Computed values

| formula | system | theory | remark | result |
|---|---|---|---|---|
| the aqueous cleavage of the Al-O bond of AlF2(H2O)-OAl(OH)2(H2O) (a cluster model of Al2O3) by HF with H3O⁺ | 3 further explicit waters, etchant at 1 mol/L, its parts already together, a path on which the metal first binds the new group | ωB97M-V/C-PCM//B3LYP-D4 | this method missed its lab check; the metal has fewer neighbors than in many solids, so may react far more easily than its film; the metal may hold too few waters; ωB97M-V's barriers on metals are below measured ones; forms with a further bridge, which can be much lower, were left out | log₁₀(k$_{TST}$/s⁻¹) per bond (25 °C, [preassociated etchant] = 1 M) 5.1 |
| aqueous cleavage of the Si-O bond of SiF-O at a corner of the prism Si6O9, on the edge between its two triangles, whose other corners bear H (a cluster model of SiO2) by HF with H3O⁺ | with 3 extra water molecules treated explicitly, 1 mol L⁻¹ preassembled etchant, via an associative pathway | r2SCAN-D4/SMD//B3LYP-D4 | this method missed its lab check; the change with temperature is unreliable | log₁₀(k$_{TST}$/s⁻¹) per bond (80 °C, [preassociated etchant] = 1 M) 1.5 |
| Ge-Ge bond oxidation of GeH(GeH$_{3}$)(SiH$_{3}$)-GeH$_{3}$ (SiGe cluster model) by peracetic acid in aqueous solution | +3 explicit H2O, 1 M etchant, 1-step oxidation | ωB97M-V/SMD//B3LYP-D4 | this method missed its lab check; B3LYP-D4 and ωB97M-V disagree, so the saddle may be misplaced; probably too high, as this functional overestimates saddles with a long O-O bond; ωB97M-V's barriers for Ge and SiGe are far above those from measured etch rates | log₁₀(k$_{TST}$/s⁻¹) per bond (25 °C, [etchant] = 1 M) -13.6; decimal logarithm of the second-order Eyring rate coefficient per bond in dm³ mol⁻¹ s⁻¹ at 25 °C and infinite dilution -13.6 |
| the aqueous cleavage of the Cd-Se bond of Cd(OH)(H2O)2-SeH (a cluster model of CdSe) by water | 3 further explicit waters, in pure water, hydrolysis | ωB97M-V/C-PCM//B3LYP-D4 | this method missed its lab check; the change with temperature is unreliable; the metal has fewer neighbors than in many solids, so may react far more easily than its film; the metal may hold too few waters; ωB97M-V's barriers on metals are below measured ones | log10(k$_{Eyring}$/s⁻¹) per bond at 80 °C in pure water 3.3; log10(k$_{Eyring}$/s⁻¹) per bond at 160 °C in pure water 4.6 |
| cleavage of the Si–O bond in Si(OH)$_{2}$F-OH by aqueous H$_{2}$F$_{3}$⁻ | associative attack at 1 molar etchant, with 3 more water molecules included explicitly | DLPNO-CCSD(T)/CBS//B3LYP-D4 plus ωB97M-V/SMD solvation | this method missed its lab check; the change with temperature is unreliable | log₁₀(k$_{TST}$/s⁻¹) per bond (80 °C, [etchant] = 1 M) 6.2 |
| the aqueous cleavage of the Ge-Ge bond of Ge(GeH3)3-GeH3 (a cluster model of germanium) by HF2⁻ with NH4⁺ | 3 further explicit waters, etchant at 1 mol/L, its parts already together, direct path with no adduct | r2SCAN-D4/SMD//B3LYP-D4 | this method missed its lab check; the change with temperature is unreliable; ωB97M-V's barriers for Ge and SiGe are far above those from measured etch rates | log₁₀(k$_{TST}$/s⁻¹) per bond (80 °C, [preassociated etchant] = 1 M) -13.4 |
| aqueous Si-O scission with OH⁻ as the etching species (Si(OH)$_{2}$F-OSiH$_{3}$ cluster for SiO$_{2}$) | associative attack at 1 molar etchant, with 4 more water molecules included explicitly | PBE0-D3(BJ)/SMD//B3LYP-D4 | this method missed its lab check; the change with temperature is unreliable | log₁₀(k$_{TST}$/s⁻¹) per bond (80 °C, [etchant] = 1 M) 3.3 |
| the aqueous cleavage of the Si-O bond of Si(NH2)3-OSiH3 (a cluster model of silicon oxynitride) by H3PO4 with H3O⁺ | 3 further explicit waters, etchant at 1 mol/L, its parts already together, associative path | r2SCAN-D4/SMD//B3LYP-D4 | this method missed its lab check; the change with temperature is unreliable; probably overstates the barrier, as another protonated group would leave first | log₁₀(k$_{TST}$/s⁻¹) per bond (80 °C, [preassociated etchant] = 1 M) 2.2; log₁₀(k$_{TST}$/s⁻¹) per bond (160 °C, [preassociated etchant] = 1 M) 4.1 |
| aqueous Al-N scission with HF$_{2}$⁻ as the etching species (Al(OH)F(H$_{2}$O)-NHAl(OH)$_{2}$(H$_{2}$O) cluster for AlN) | 3 additional explicit waters, etchant concentration 1 mol/L, via initial coordination of the entering group to the metal | r2SCAN-D4/SMD//B3LYP-D4 | this method missed its lab check; the change with temperature is unreliable; rough, as its top isn't a saddle; the metal has fewer neighbors than in many solids, so may react far more easily than its film; the metal may hold too few waters; ωB97M-V's barriers on metals are below measured ones; forms with a further bridge, which can be much lower, were left out | log₁₀(k$_{TST}$/s⁻¹) per bond (80 °C, [etchant] = 1 M) 7.2 |
| reaction of aqueous HF$_{2}$⁻ with Si(SiH$_{3}$)$_{3}$-Br (a cluster model of Si after halogen etching) that breaks the Si-Br bond | 1 additional explicit water molecule(s), etchant 1 mol/L, associative pathway | r2SCAN-D4/SMD//B3LYP-D4 | this method missed its lab check; the change with temperature is unreliable; rough, as its top isn't a saddle; with so few waters the barrier may be far off | log₁₀(k$_{TST}$/s⁻¹) per bond (80 °C, [etchant] = 1 M) 6.7 |
| aqueous cleavage of the Ge-Ge bond of Ge(OGeH3)(GeH3)2-GeH3 (a cluster model of germanium under its native oxide) by F⁻ | with 3 extra water molecules treated explicitly, 1 mol L⁻¹ etchant, direct pathway involving no adduct | ωB97M-V/C-PCM//B3LYP-D4 | this method missed its lab check; the change with temperature is unreliable; ωB97M-V's barriers for Ge and SiGe are far above those from measured etch rates | log₁₀(k$_{TST}$/s⁻¹) per bond (80 °C, [etchant] = 1 M) -7.2 |
| Si–N bond cleavage by F⁻ in the silicon nitride cluster model Si(NH$_{2}$)$_{2}$(OH)-NHSiH$_{3}$ in aqueous solution | associative attack at 1 molar etchant, with 2 more water molecules included explicitly | ωB97M-V/C-PCM//B3LYP-D4 | this method missed its lab check; the change with temperature is unreliable; ωB97M-V's Si-N barriers are far below those from measured etch rates | log₁₀(k$_{TST}$/s⁻¹) per bond (80 °C, [etchant] = 1 M) 0.9 |